* Mg7 S2 Se2 Te3 (C2/m): MACE-MPA-0 (machine-learned potential) mean atomic volume 22.5 Å³ per atom
* ScZn2SbSO5 (P1): MACE-MPA-0+D3(BJ) (machine-learned potential) mean atomic volume 12.5 Å³ per atom
* Hg2Sn2BiAs3 (C2): r²SCAN average DOS within approximately ±0.4 eV of the Fermi level 0.086 states/eV per atom, enthalpy of mixing ΔH_mix from the I-42d end members HgSnAs2 and HgSnBi2 17.33 meV per atom
* Al4 As1 In2 Sb5 (P3m1): r²SCAN+SOC ΔEf -0.27 eV atom⁻¹
* Ta3Zr5 intermetallic (P4/mmm): AM05 ΔEf 0.15 eV atom⁻¹
* zirconium platinum gallium antimonide (Zr2Pt2GaSb) (I-42d), under 4 GPa pressure: PET-MAD-S 1.6 (machine-learned potential) mean atomic volume 20.2 Å³ per atom
* O6 Se1 Sr1 Zr1 (P312): MACE-MPA-0 (machine-learned potential) elastic constant C44 30.98 GPa, Poisson's ratio from the Hill-averaged bulk and shear moduli 0.308, longitudinal sound speed in the polycrystalline material 5.504 km s⁻¹, polycrystalline shear wave velocity 2.898 km s⁻¹, Debye temperature from elastic wave velocities 395.0 K
* Na2 Rb2 S3 Se1 Zr1 (P1): SG4 CBM effective mass 0.59 m₀
* Bi1 Ca2 Na2 Sb1 (P4mm): GGA-PBEsol mean atomic volume 34.6 Å³ per atom
* Al2LaZn3 (P6/mmm): GGA-PBEsol wavenumber of the lowest-lying optical phonon at the Brillouin zone centre (negative if imaginary) 76.01 1/cm
* As1 Ga1 In2 P2 (I-4m2): PET-OMAD-S (machine-learned potential) mean atomic volume 24.4 Å³ per atom
* L12 Pt3Ag (Pm-3m): DFT-LDA (remark: doubtful) average Fermi velocity 3.928 10⁵ m/s
* Na5Sn2 intermetallic (R-3m): r²SCAN mean atomic volume 26.9 Å³ per atom
* NaSbW2O8 (I-4): GGA-PBEsol CBM effective mass 1.08 m₀
* Ag2 B2 S3 Se1 (C2): r²SCAN CBM effective mass 0.37 m₀
* Mg1 Pb2 S2 Se1 (Immm): HSE theoretical band-gap energy 0.99 eV
* Sb3 Sc4 Se1 (Pm-3m): r²SCAN volumetric mass density 5.338 g/cm3, avg. NN distance rNN 2.895 Å, a 5.790 Å, mean bond length between the Sb site and its 6 nearest neighbours 2.895 Å
* copper tin antimonide (Cu6SnSb) (Fm-3m), cell parameters taken from Rh6SnSb: PBEsol+SOC theoretical band-gap energy 0.00 eV
* Pb3CdSn2Te6 (Amm2): r²SCAN wavenumber of the lowest-lying optical phonon at the Brillouin zone centre (negative if imaginary) -47.53 1/cm
* Ag10PtAu intermetallic (Fmmm): PET-OMat-S (machine-learned potential) polycrystalline shear wave velocity 1.488 km s⁻¹, Debye temperature from elastic wave velocities 192.4 K
* BeCu2GeS4 (I-42m), on the lattice of BeCu2SiS4: PBEsol+D3 theoretical band-gap energy 0.41 eV
* cesium vanadium arsenide (CsVAs2) (Fd-3m): r²SCAN+D3(BJ)-ATM+SOC ΔEf -0.38 eV atom⁻¹
* CdAu2Al intermetallic (Cm): PET-OMAD-S (machine-learned potential) compression modulus 108 GPa
* copper(I) tetracyanoborate (P-43m), -2.4% equibiaxial strain in (111): HSE theoretical band-gap energy 4.79 eV